α-cristobalite SiO₂(101) at a hydroxyl coverage of 4.9 nm⁻² (one OH per silanol Si), reaction O-H* + SiH2(NEt2)2 → O-SiH(NEt2)2* + H2 (first ligand exchange), computational cell spanning 1.63 nm^2 by r²SCAN+rVV10 => highest occupied level of the slab (before the step, relative to vacuum) -8.31 eV, lowest unoccupied level of the slab (before the step, relative to vacuum) -1.60 eV, change in the cell's outward dipole (at the transition state, from the surface before the step) 0.43 e Å
(100)-oriented silicon (2×1 surface, 1 NH₂ + 1 H on each dimer, all NH₂ on one side of the dimer row), etch step (*Si)2(*SiH)Si(NH2) + H2O(g) → (*Si)2(*SiH)Si(OH) + NH3(g) (H2O replacing NH2), lateral cell size: 1.18 nm² by r²SCAN+rVV10 (remark: its k-points omit Γ, so the gap may be too wide) => highest occupied level of the slab (before the step, relative to vacuum) -4.54 eV, lowest unoccupied level of the slab (before the step, relative to vacuum) -3.02 eV, highest occupied level of the slab (after the step, with any gaseous product gone, relative to vacuum) -4.65 eV, lowest unoccupied level of the slab (after the step, with any gaseous product gone, relative to vacuum) -3.12 eV